The (001) surface plane of NaCl-type LuBi (t_film = 15.6 Å) was studied in revPBE+D3(BJ) (remark: doubtful: it includes the strain energy of another functional's geometry), where its surface energy per unit area equals 0.92 J/m².
Within SevenNet-0 (machine-learned potential), the (11-20) surface plane of Li5Al4 in P-3m1 (t_film = 4.5 Å) is found to have a surface energy per unit area of 0.66 J/m².
The (110) surface plane of chalcopyrite CuGaSe2 in I-42d (t_film = 4.0 Å) was studied in r²SCAN+D3(BJ) (remark: doubtful: it includes the strain energy of another functional's geometry), where its surface energy per unit area equals 0.50 J/m².
Within PET-OMAD-S (machine-learned potential), the (100) surface plane of TiTaGe2Si2 in C2 (t_film = 6.5 Å) is found to have a surface energy per unit area of 1.90 J/m².
Within DFT-PBE, the (101) surface plane of rutile GeO2 in P4_2/mnm (t_film = 7.3 Å) (remark: doubtful: it includes the strain energy of another functional's geometry) is found to have a surface energy per unit area of 1.67 J/m².
Within PBEsol+D3(BJ), the (100) surface plane of BiSbSe3 in Pnma (t_film = 5.8 Å) (remark: doubtful: it includes the strain energy of another functional's geometry) is found to have a surface energy per unit area of 0.39 J/m².
Within DFT (LDA), the (100) surface of SrCu2O3 in Cmmm (9.8 Å film) (remark: doubtful: it includes the strain energy of another functional's geometry) is found to have a surface energy per unit area of 1.17 J/m².
The (11-20) surface of Cd3Se2Te in P3m1 (6.6 Å film) was studied in DFT-PBE (remark: doubtful: it includes the strain energy of another functional's geometry), where its surface energy per unit area equals 0.31 J/m².
Within MACE-MPA-0 (machine-learned potential), the (001) surface plane of rock-salt KI (t_film = 10.8 Å) is found to have a surface energy per unit area of 0.09 J/m². In the lab, it shows a surface energy of 0.139 J/m² ((001) face, extrapolated to 0 K, cleavage or contact angle).
Within DFT-r2SCAN, the (110) surface of CaH2 in Fm-3m (22.8 Å film) (remark: doubtful: it includes the strain energy of another functional's geometry) is found to have a surface energy per unit area of 0.65 J/m².
The (110) surface plane of SnSiO4 in I4_1/amd (t_film = 4.6 Å) was studied in PET-OMAD-S (machine-learned potential), where its surface energy per unit area equals 1.16 J/m².
Within WC, the (111) surface plane of TiGa3 in Pm-3m (t_film = 11.4 Å) (remark: doubtful: it includes the strain energy of another functional's geometry) is found to have a surface energy per unit area of 0.55 J/m².
The (100) surface of CoCu in C2/m (4.0 Å film) was studied in DFT-r2SCAN (remark: doubtful: it includes the strain energy of another functional's geometry), where its surface energy per unit area equals 1.86 J/m².
Within DFT-PBE, the (010) surface of MnCoP in Pnma (6.9 Å film) is found to have a surface energy per unit area of 2.14 J/m².
The (001) surface plane of LiCoAs in P4/nmm (t_film = 12.1 Å) was studied in DFT-r2SCAN, where its surface energy per unit area equals 0.42 J/m².
The (010) surface plane of CdSb in Pbca (t_film = 8.3 Å) was studied in DFT-PBEsol, where its surface energy per unit area equals 0.39 J/m².
Within PET-MAD-S 1.6 (machine-learned potential), the (010) surface plane of TiTaAl4 in Amm2 (t_film = 7.7 Å) is found to have a surface energy per unit area of 1.96 J/m².
Within SCAN, the (11-20) surface of CdZnNBr in R3m (6.9 Å film) (remark: doubtful: it includes the strain energy of another functional's geometry) is found to have a surface energy per unit area of 0.16 J/m².
The (11-20) surface plane of InAl3N4 in P3m1 (t_film = 6.4 Å) was studied in DFT-PBEsol, where its surface energy per unit area equals 1.81 J/m².
The (010) surface plane of monoclinic HfO2 (t_film = 10.3 Å) was studied in SCAN (remark: doubtful: it includes the strain energy of another functional's geometry), where its surface energy per unit area equals 2.87 J/m².
Within DFT-r2SCAN, the (100) surface of Si2CGe in P-4m2 (12.2 Å film) (remark: doubtful: it includes the strain energy of another functional's geometry) is found to have a surface energy per unit area of 0.73 J/m².
The (0001) surface plane of Ag in R-3m (t_film = 4.9 Å) was studied in DFT-PBEsol (remark: doubtful: it includes the strain energy of another functional's geometry), where its surface energy per unit area equals 1.01 J/m². As measured, Ag (Fm-3m) has a mean surface energy of 1.14 J/m².
Within SevenNet-l3i5 (machine-learned potential), the (0001) surface plane of ilmenite ZnSnO3 (t_film = 14.0 Å) is found to have a surface energy per unit area of 0.33 J/m².
The (100) surface plane of BaTa2O6 in Pbam (t_film = 12.2 Å) was studied in DFT-PBE, where its surface energy per unit area equals 0.77 J/m².
The (110) surface plane of MoC in F-43m (t_film = 6.6 Å) was studied in DFT-PBE (remark: doubtful: it includes the strain energy of another functional's geometry), where its surface energy per unit area equals 1.63 J/m².
Within DFT-PBE, the (11-20) surface plane of Zr2CN in R-3m (t_film = 6.5 Å) (remark: doubtful: it includes the strain energy of another functional's geometry) is found to have a surface energy per unit area of 3.00 J/m².
Within MACE-MPA-0 (machine-learned potential), the (11-20) surface plane of CsRbI2 in R-3m (t_film = 13.5 Å) is found to have a surface energy per unit area of 0.19 J/m².
Within RPBE, the (110) surface plane of InN in F-43m (t_film = 10.7 Å) (remark: doubtful: it includes the strain energy of another functional's geometry) is found to have a surface energy per unit area of 1.11 J/m².
Within PBEsol+D3, the (11-20) surface plane of Cd2PI in P3m1 (t_film = 8.7 Å) (remark: doubtful: it includes the strain energy of another functional's geometry) is found to have a surface energy per unit area of 0.38 J/m².
Within DFT-PBEsol, the (001) surface plane of In3GaBi4 in I-42m (t_film = 14.7 Å) is found to have a surface energy per unit area of 0.28 J/m².
The (110) surface of MnCoPdNi in Pmm2 (6.4 Å film) was studied in DFT-PBEsol, where its surface energy per unit area equals 1.95 J/m².
Within DFT-PBE, the (110) surface plane of Fe2CoPd in P4/mmm (t_film = 7.8 Å) is found to have a surface energy per unit area of 1.99 J/m².